| formula | space group | system | method | remark | surface formation energy [J/m^2] |
|---|---|---|---|---|---|
| cobalt phosphosulfide(010) surface | P21/c, no. 14 | 5.3 Å film | PET-OMat-S (machine-learned potential) | - | 1.14 |
| MgSc3Ru2 | P4/mmm | (110) surface, 9.1 Å film | r2SCAN meta-GGA | - | 1.70 |
| Fr2NbBr6 | Fm-3m | (111) surface, 12.4 Å film | DFT (PBEsol) | - | 0.07 |
| Ba2CN2Br2 | C2/m | (010) surface, 6.9 Å film | r²SCAN+SOC | - | 0.37 |
| magnesium cadmium zinc selenide MgCdZnSe3 | P63mc, no. 186 | (10-10) surface plane, 7.2 Å film | HISS | doubtful: it includes the strain energy of another functional's geometry | 0.36 |
| ZrNb3CN3 | P3m1 | (11-20) surface, 4.6 Å film | r2SCAN meta-GGA | - | 2.75 |
| intermetallic Mg2PdSn2(001) surface | I41/amd, no. 141 | 4.9 Å film | vdW-DF2 | doubtful: it includes the strain energy of another functional's geometry | 0.39 |
| hafnium zirconium titanium nitride HfZr2TiN4 | C2/m, no. 12 | (010) surface plane, 6.3 Å film | AM05 | doubtful: it includes the strain energy of another functional's geometry | 2.99 |
| intermetallic Pd6Au5Al(001) surface | Immm, no. 71 | 6.2 Å film | DFT (PBEsol) | - | 1.44 |
| magnesium palladium arsenide MgPd2As | Cmcm, no. 63 | (100) surface plane, 8.3 Å film | DFT (PBEsol) | - | 1.13 |
| L12 YPd3(111) surface | - | 11.7 Å film | DFT (PBEsol) | - | 1.60 |
| intermetallic WPt5(010) surface | Cmmm, no. 65 | 17.6 Å film | r2SCAN meta-GGA | - | 1.78 |
| intermetallic Mg4Pt2Ga3(001) surface | C2/m, no. 12 | 10.9 Å film | DFT (PBEsol) | - | 1.05 |
| HgZnS2 | Pmn21 | (100) surface, 9.8 Å film | r2SCAN meta-GGA | - | 0.35 |
| TiIn2 | Cmmm | (100) surface, 6.3 Å film | SevenNet-0 (machine-learned potential) | - | 0.81 |
| IrNi4 | I4/m | (110) surface, 11.9 Å film | DFT-LDA | doubtful: it includes the strain energy of another functional's geometry | 3.21 |
| strontium scandium copper telluride SrScCuTe3 | P21/m, no. 11 | (010) surface plane, 10.5 Å film | MS1 | doubtful: it includes the strain energy of another functional's geometry | 0.56 |
| intermetallic Ni2CuIn2(10-10) surface | P-3m1, no. 164 | 3.6 Å film | r2SCAN meta-GGA | - | 1.50 |
| CdHg2Zn2Te5 | I-4m2 | (100) surface, 8.9 Å film | PET-OMAD-S (machine-learned potential) | - | 0.23 |
| strontium lanthanum gallate(100) surface | I4mm, no. 107 | 9.6 Å film | HSE06 hybrid DFT | - | 1.12 |
| MgCd3STe3(11-20) surface | P3m1, no. 156 | 8.9 Å film | DFT-LDA | doubtful: it includes the strain energy of another functional's geometry | 0.38 |
| intermetallic LaScNi2Ga2(10-10) surface | P-3m1, no. 164 | 7.4 Å film | DFT (PBEsol) | doubtful: the cells may differ in a second way, such as a distortion that only some of them made, so their differences needn't come from the stated change | 1.26 |
| lanthanum copper indium oxide LaCu2InO4 | P-3m1, no. 164 | (11-20) surface plane, 3.6 Å film | HSE06 hybrid DFT | - | 0.44 |
| yttrium gallium germanide YGaGe | P3m1, no. 156 | (11-20) surface plane, 6.2 Å film | HSE06 hybrid DFT | doubtful: it includes the strain energy of another functional's geometry | 0.99 |